| Crystal | Space group | System | Theory | Calculated band gap [eV] |
|---|---|---|---|---|
| B3As2Sb | #44 | under biaxial strain of -2.4% in the (010) plane | hybrid DFT (HSE06) | 1.08 |
| Ag2PdSn | #123 | - | hybrid DFT (HSE06) | 0.00 |
| In4AlAs3Sb2 | #160 | +1.5% equibiaxial strain in (0001), other strain components zero | AM05 | 0.00 |
| MgCdSn2As4 | #82 | - | HISS | 1.20 |